α-cristobalite SiO2(101) surface with 4.9 single silanol groups per nm², Hf atom (in C7H10HfN; bonded to N and 6 C, and to 2 O of the surface) of the adsorbed product of the step O-Hf(C5H5)(NMe2)2* → O-Hf(C5H5)(NMeCH2)* + HNMe2 (earlier: HfCp(NMe2)3 binds at O-H and loses NMe2 as HNMe2), surface coverage 0.61 nm⁻²
functional: PBEsol ΔSCF on r2SCAN+rVV10 geometries
remark: its lab check passed, but had no case like this; its calibration, in a metal, may not carry over; the product may have lower forms; less sure for a transition metal in a compound
Hf 4f7/2 core-electron binding energy (CEBE) from the adsorbate-free substrate's vacuum level on a scale anchored to one measured line: 20.82 eV

bare, unpassivated (001) surface of the monoclinic polymorph of HfO2, surface Hf atom (bonded to 4 O, and to O of the adsorbate; 0.8 Å below the adsorbate-free surface's top heavy atom) beside reacted MeOH (split into CH3O (on Hf) and H (on O)), surface coverage 0.95 nm⁻²
functional: r2SCAN ΔSCF on r2SCAN+rVV10 geometries
remark: its lab check passed, but had no case like this; the surface is metastable, as it has a lower form; its calibration, in a metal, may not carry over; other products may be lower; less sure for a transition metal in a compound
Hf 4f7/2 core-electron binding energy (CEBE) from the adsorbate-free substrate's vacuum level on a scale anchored to one measured line: 21.77 eV